Calculations on Suzuki phase Li6MgBr8 with r²SCAN yield a dE_g/dP of 84.2 meV/GPa, a calculated hydrostatic deformation potential of the gap (dE_g/dlnV) of -2.09 eV, a calculated volume deformation potential of the minimum direct band gap of -2.09 eV and a bulk modulus (K) of 24.8 GPa.

With r²SCAN+rVV10, we obtain for Sr4Ca2Bi5 (space group Ibam) a principal EFG component Vzz at the Ca site of 1.76 ×10²¹ V/m², an EFG asymmetry parameter η at the Ca site of 0.07, a magnitude of CQ(Ca) of 1.73 MHz and a highest Ca NQR frequency of 0.371 MHz.

Calculations on Sr3SiO (space group Imma, orthorhombic) with r²SCAN+rVV10 yield a dE_g/dP of -35.3 meV/GPa, a calculated hydrostatic deformation potential of the gap (dE_g/dlnV) of 1.86 eV, a calculated volume deformation potential of the minimum direct band gap of 1.86 eV and a bulk modulus (K) of 52.8 GPa.

With r²SCAN, we obtain for La6Ag2C (space group P2_1/c, monoclinic) an occupation n_5d per La atom of 2.2, a barycentre of the filled part of the La 5d band referenced to the Fermi energy of -1.27 eV, an occupation n_4f per La atom of 0.1, a barycentre of the filled part of the La 4f band referenced to the Fermi energy of -1.30 eV, an occupation n_4d per Ag atom of 9.7 and a barycentre of the filled part of the Ag 4d band referenced to the Fermi energy of -5.16 eV.

With r²SCAN, we obtain for Zr4GeP2 (space group Cmcm, orthorhombic) a mean Zr Bader volume of 16.1 Å^3, a mean Ge Bader volume of 28.1 Å^3 and a mean P Bader volume of 23.4 Å^3.

Calculations on CoMn4O8 (space group R-3m, rhombohedral) with r²SCAN+U yield an average volume per atom of 11.6 Å³/atom.

With r²SCAN, we obtain for YMgFe (space group C2/m, monoclinic) a principal EFG component Vzz at the Fe site of 1.76 ×10²¹ V/m² and an EFG asymmetry parameter η at the Fe site of 0.07.

With r²SCAN, we obtain for SmCdTl (space group P6_3/mmc, hexagonal) a mean Sm Bader volume of 21.9 Å^3, a mean Cd Bader volume of 24.7 Å^3 and a mean Tl Bader volume of 31.5 Å^3.

Calculations on TiTa4W3 (space group Pmmm, orthorhombic) with r²SCAN yield a principal EFG component Vzz at the Ti site of 0.78 ×10²¹ V/m², an EFG asymmetry parameter η at the Ti site of 0.47, a magnitude of CQ(Ti) of 4.68 MHz and a highest Ti NQR frequency of 0.980 MHz.

Calculations on LaY3 (space group R-3m) with r²SCAN yield a Drude plasma frequency of 1.65 eV, a r.m.s. Fermi speed of 1.92 ×10⁵ m/s, a λ × ρ0 of 38.3 ×10⁻¹⁶ Ω m², a minimum plasma frequency of 1.49 eV, a highest plasma frequency ωp in any direction of 1.73 eV and a figure of merit ρλ along the optimal transport axis of 37.0 ×10⁻¹⁶ Ω m².

With r²SCAN+rVV10 shifted to the HSE06 gap, we obtain for SrTeSe2 (space group Pmn2_1, orthorhombic) a calculated E_onset − Eg of 0.37 eV, a direct-transition absorption onset at α = 10 × 10⁴ cm⁻¹ of 2.05 eV, an α at 589 nm (direct transitions only) of 14 per μm and an ideal solar cell efficiency η (thickness L = 0.5 μm, direct absorption) of 20.7 %.

With r²SCAN, we obtain for Hf2Pd2Ge (space group P4/mbm) an average volume per atom of 18.1 Å³/atom.

Calculations on RbAcCr2O8 (space group P-3m1, trigonal) with r²SCAN + SOC yield a VB spin splitting of 0.00 meV, a VB spin-splitting coefficient α of 0.00 eV Å, a spin splitting ΔCB of 0.00 meV and a spin-splitting coefficient αCB of 0.00 eV Å.

With r²SCAN, we obtain for La2Ag (space group I4/mmm, tetragonal) a La 5d PDOS at EF (states/eV/La atom) of 1.08, a La 4f PDOS at EF (states/eV/La atom) of 0.11 and an Ag 4d PDOS at EF (states/eV/Ag atom) of 0.072.

Calculations on YSc2Al6 (space group P6/mmm, hexagonal) with r²SCAN yield a mean imaginary part of the interband dielectric function from 800 to 2500 nm of 26.

Calculations on SrNiP (space group P2_13, cubic) with r²SCAN yield an average volume per atom of 19.5 Å³/atom.